Ag2Bi4WO10 [Pc]
functional: HSE06 with spin-orbit coupling
HSE06+SOC band gap: 2.12 eV
HSE06 spin splitting at the valence band maximum: 1 meV
HSE06 linear spin-splitting constant α_VBM: 0.02 eV Å
relative weight of the Rashba component in the HSE06 valence-band-edge spin texture: 0.00 %
HSE06 spin splitting at the conduction band minimum: 0.000 meV
linear spin-splitting coefficient at the conduction band minimum (HSE06): 0.08 eV Å